Computed values

compound; space group; theory; result
Mg3Rh2F12; P-421m, tetragonal; r2SCAN; "ρ 4.27 g/cc; energy relative to competing phases 32 meV/atom; cohesive energy 4.41 eV atom⁻¹"
Ga2Mo3O12; R-3, rhombohedral; r²SCAN+U; "ρ 3.70 g/cc; energy relative to competing phases -1 meV/atom"
VO(AsO4); P4/n, tetragonal; r2SCAN; "ρ 4.09 g/cc; energy relative to competing phases 6 meV/atom; cohesive energy 4.97 eV atom⁻¹"
LiRhAl2; Fm-3m, cubic; r2SCAN; "ρ 5.05 g/cc; cohesive energy 4.29 eV atom⁻¹; density of states at the Fermi level 0.349 per eV per atom"